DFT results

We ran r2SCAN+rVV10 on the etch step *GaF + *NH + HF(g) + H2O(g) → *GaF-F + *NH-H + H2O(g) (HF splitting its H-F bond over GaF and NH, with H2O as the proton's relay) on GaN(10-10) surface passivated with one fluorine atom on every top-layer gallium and one hydrogen atom on every top-layer nitrogen (computational cell spanning 0.99 nm² in the surface plane) and found that its newly formed Ga–F bond distance in the product state is 1.83 Å and its newly formed N–H bond distance in the product state is 1.03 Å.